Simulation summary

GGA-PBEsol run on ClLiNV (P-6m2) finished: volume = 12 Å³/atom
LDA run on D019 Ti3Sn (P63/mmc) finished: volume = 17 Å³/atom
r²SCAN run on ordered Ge0.125Si0.875 (I-42m) finished: volume = 20 Å³/atom
r²SCAN run on GeSiSn2Te8 (Pmmm) finished: volume = 33 Å³/atom
PET-MAD-S 1.6 (machine-learned potential) run on AgC2Sc (P4/nmm), P = 6 GPa finished: volume = 12 Å³/atom
PET-OMat-S (machine-learned potential) run on NaCuHBr2 (Pmmm), at 5 GPa finished: volume = 17 Å³/atom
LDA run on AsMg3P (Pmm2) finished: volume = 23 Å³/atom
MACE-MPA-0 (machine-learned potential) run on CoFeMnNi5 (Pmm2) finished: volume = 11 Å³/atom
SevenNet-0 (machine-learned potential) run on Ta2CN (P-6m2), +2.4% uniaxial strain along [0001] finished: volume = 11 Å³/atom
LAK run on Hf3ZrO8 (C222) finished: volume = 14 Å³/atom
GGA-PBEsol run on CoGeNiSi (P2_1), biaxially strained by +1% in the (001) plane finished: volume = 12 Å³/atom
GGA-PBEsol run on C3Mo2SiZr2 (P6_3mc), -1% uniaxial deformation along [0001] finished: volume = 13 Å³/atom